## clean Si(001)-2×1, band of the bend of SiH bonded to three Si (2 modes per cell) at the reacting site after the step SiH2Cl2(g) → SiHCl2* + H* (at the two atoms of one dimer (bare Si and bare Si)), 2.4 nm² cell
GGA-PBEsol results
remark: not checked against measurements; the product may have lower forms; rough, from few k-points
infrared intensity per cell, sum of the two in-plane polarizations: 510 km/mol

## amorphous SiO2 surface carrying 4.1 × 10¹⁴ OH/cm², band of the antisymmetric deformation of CH3 bonded to Si (6 modes per cell) at the reacting site after the step O-H* + SiMe3(OEt) → O-SiMe3* + EtOH, computational cell 1.5 nm² in area
rev-vdW-DF2 results
remark: not checked against measurements; one small patch, and a learned potential made the glass; the product may have lower forms
infrared intensity I_⊥ (per cell, field perpendicular to the surface plane): 6.6 km/mol

## β-Si3N4(0001) with 6.0 NH2 and 6.0 NH per nm², band of the N-H stretch of weakly hydrogen-bonded NH bonded to two Si (one mode per cell) at the reacting site before the step N-MoF5* + N2H4 → N-MoF4(NHNH2)* + HF (earlier: MoF6 binds at N-H and loses F as HF; one surface proton had also moved), 1.5 nm² cell
GGA-PBEsol results
remark: not checked against measurements
infrared intensity I_⊥ (per cell, field perpendicular to the surface plane): 22 km/mol